First-principles data

the fourth transition state in the aqueous cleavage of the Ge-O bond of GeCl3-OGeH3 (a cluster model of GeO2) by acid hydrolysis with H3O⁺ (3 further explicit waters, etchant at 1 mol/L, associative path; at this point: Ge-O breaks) was studied in B3LYP-D4/C-PCM, where its Ge-O distance (bond to the leaving group) equals 2.534 Å and its magnitude of the imaginary frequency equals 95 cm-1.

the first transition state in the aqueous cleavage of the Ge-O bond of Ge(GeH3)3-OH (a cluster model of germanium) by HF with H3O⁺ (3 further explicit waters, etchant at 1 mol/L, its parts already together, associative path; at this point: Ge-F forms and H transfer) was studied in B3LYP-D4/C-PCM, where its Ge-O distance (bond to the leaving group) equals 2.087 Å, its magnitude of the imaginary frequency equals 104 cm-1, its Ge-F distance (forming bond) equals 2.378 Å and its angle between the forming bond and the bond to the leaving group equals 176 degrees.

Within B3LYP-D4/C-PCM, the reaction intermediate for Ge–O bond cleavage by F⁻ in Ge(OGeH₃)(OH)₂-OGeH₃ (GeO₂ cluster model) in aqueous solution (3 further explicit waters, etchant at 1 mol/L, associative path; at this point: adduct) is found to have a Ge-O distance (bond to the leaving group) of 1.806 Å, a Ge-F distance (new bond) of 1.919 Å and an angle between the new bond and the bond to the leaving group of 89 degrees.

the second TS of F⁻-induced Ge–O bond scission in aqueous GeCl₂(OH)-OGeH₃ (a molecular model of GeO₂) (3 further explicit waters, etchant at 1 mol/L, associative path; at this point: Ge-O forms) was studied in B3LYP-D4/C-PCM, where its Ge-O distance (bond to the leaving group) equals 1.804 Å, its magnitude of the imaginary frequency equals 73 cm-1, its Ge-O distance (forming bond) equals 2.773 Å and its angle between the forming bond and the bond to the leaving group equals 76 degrees.

Within ωB97X-D3(BJ), gaseous Ge(OMe)⁺ (singlet, cation of: methoxogermanium) is found to have a Ge-O distance of 1.658 Å.

Within ωB97X-D3(BJ), gaseous GeOI⁺ (singlet, rearranged, cation of: iodooxogermanium) is found to have a Ge-O distance of 1.744 Å, a Ge-I distance of 2.720 Å and a I-Ge-O angle of 48 degrees.

Within B3LYP-D4/C-PCM, the first transition state in the aqueous cleavage of the Ge-O bond of Ge(OH)3-OGe(OH)3 (a cluster model of GeO2) by HCl (3 further explicit waters, etchant at 1 mol/L, its parts already together, associative path; at this point: Ge-Cl forms) is found to have a Ge-O distance (bond to the leaving group) of 1.783 Å, a magnitude of the imaginary frequency of 65 cm-1, a Ge-Cl distance (forming bond) of 2.848 Å and an angle between the forming bond and the bond to the leaving group of 176 degrees.

Within B3LYP-D4/C-PCM, the INT2 structure on the aqueous-phase pathway for Ge–O scission of GeF₃-OGe(OH)₃ (a molecular model of GeO₂) by the HF₂⁻ anion (3 further explicit waters, etchant at 1 mol/L, associative path; at this point: adduct) is found to have a Ge-O distance (bond to the leaving group) of 1.856 Å.

Within PBE0-D3(BJ), gaseous Ge(OEt)4 is found to have a Ge-O distance (centre to ligand) of 1.752 Å, an intrinsic atomic orbital charge on the central Ge of 1.63 e and a Bader charge on the central Ge of 2.48 e.

GeF₃-OGe(OH)₃ in water (dash indicates the target bond, before onset of attack) was studied in B3LYP-D4/C-PCM, where its Ge-O distance (bond to the leaving group) equals 1.719 Å.

Within B3LYP-D4/C-PCM, the third transition state in the aqueous cleavage of the Ge-O bond of GeCl2(OH)-OGeH3 (a cluster model of GeO2) by HF2⁻ (3 further explicit waters, etchant at 1 mol/L, associative path; at this point: Ge-O breaks) is found to have a Ge-O distance (bond to the leaving group) of 2.900 Å and a magnitude of the imaginary frequency of 47 cm-1.

Within B3LYP-D4/C-PCM, the second saddle point along the reaction path for Ge–O bond rupture by HCl in water-solvated GeF₃-OGe(OH)₃ (cluster model for GeO₂) (3 further explicit waters, etchant at 1 mol/L, its parts already together, associative path; at this point: Ge-Cl forms) is found to have a Ge-O distance (bond to the leaving group) of 1.772 Å, a magnitude of the imaginary frequency of 42 cm-1, a Ge-Cl distance (forming bond) of 3.422 Å and an angle between the forming bond and the bond to the leaving group of 74 degrees.

the first intermediate in the aqueous cleavage of the Ge-O bond of GeF3-OGe(OH)3 (a cluster model of GeO2) by HF2⁻ (3 further explicit waters, etchant at 1 mol/L, associative path; at this point: adduct) was studied in B3LYP-D4/C-PCM, where its Ge-O distance (bond to the leaving group) equals 1.764 Å.

the second intermediate in the aqueous cleavage of the Ge-O bond of GeCl(OH)2-OGeH3 (a cluster model of GeO2) by H2O2 (keeping its O-O bond) (3 further explicit waters, etchant at 1 mol/L, associative path; at this point: adduct) was studied in B3LYP-D4/C-PCM, where its Ge-O distance (bond to the leaving group) equals 1.929 Å.

Within B3LYP-D4/C-PCM, the third intermediate in the aqueous cleavage of the Ge-O bond of Ge(OH)F2-OGe(OH)3 (a cluster model of GeO2) by acid hydrolysis with H3O⁺ (3 further explicit waters, etchant at 1 mol/L, associative path; at this point: adduct) is found to have a Ge-O distance (bond to the leaving group) of 1.950 Å.

the intermediate of the aqueous Ge(OH)₃-OGeH₃ + OH⁻ reaction (Ge–O cleavage, GeO₂ cluster model) (3 further explicit waters, etchant at 1 mol/L, associative path; at this point: adduct) was studied in B3LYP-D4/C-PCM, where its Ge-O distance (bond to the leaving group) equals 1.881 Å.